With rev-vdW-DF2, we obtain for the band of the Al-N stretch of NH2 bonded to Al (2 modes per cell) at the reacting site after the step N-H* + Hf(NMe2)4 → N-Hf(NMe2)3* + HNMe2 on AlN(10-10) with NH2 and H coadsorbed one per site on all first-layer Al and N atoms respectively (0.9 nm² cell) (remark: the product may have lower forms) an intensity-weighted average harmonic wavenumber of 715 cm^-1. Calculations on an ordered monolayer of the phosphonic acid C6H2F5O3P (R-PO(OH)2 → RPO3H* + ½ H2, R = pentafluorophenyl) on clean TiN(100) surface (3.74 molecules per nm², 2 per cell) with BEEF-vdW on rev-vdW-DF2 geometries (remark: this kind of calculation missed its lab check; such changes were mostly too negative) yield a work-function modification Δϕ due to the coating of 1.88 eV. Calculations on an O atom (bonded to 2 Ga and 1 Zn; 3.57 Å from the defect) at interstitial H (charge -1; as a hydroxyl; nearest metals Ga at 2.3 Å, Ga at 2.4 Å, Ga at 2.4 Å, Zn at 2.7 Å and Ga at 3.1 Å) in amorphous ternary oxide containing gallium and zinc in a mole ratio of 5 to 1 with HSE06 on r²SCAN geometries (remark: such values missed their lab check; a learned potential made the glass; metals trap two of the electrons; includes a lasting rearrangement of the glass) yield a ¹⁷O quadrupolar coupling constant C_Q of 6.35 MHz. Calculations on an oxygen interstitial defect in TiC (titanium carbide) (Fm-3m) (most stable site, O takes a site of C and pushes that atom out, O next to 6 Ti and 1 C, host C displaced off the lattice sites) with DFT-r2SCAN yield an O Bader charge of -1.35 e and an O Bader volume of 10.6 Å³.